We ran r²SCAN+rVV10 on initially bare hexagonal La2O3(0001), after adsorbing 0.8 HCl per nm² (1.20 nm² cell) (remark: from a provisional projection) and found that its average O-La back-bond ICOHP before surface modification (bonds that stay intact, surface O that receives 1 added H) is -4.56 eV and its mean ICOHP per intact O–La back bond in the modified surface, surface O carrying 1 added H is -2.78 eV.